With r²SCAN, we obtain for YNi₄Al (Cmmm, no. 65) a shear modulus of 73 GPa and a Young's modulus of 189 GPa. Calculations on Hg7Cd24PtTe32 (Cmm2) with r2SCAN+rVV10 yield a shear modulus of 13 GPa and a Young's modulus of 35 GPa. Calculations on BaSiN2 (Cmce) with r2SCAN+rVV10 yield a shear modulus of 42 GPa and a Young's modulus of 111 GPa. Calculations on FeCu₃Al₄ (P4/mmm, no. 123) with r²SCAN yield a shear modulus of 73 GPa and a Young's modulus of 185 GPa.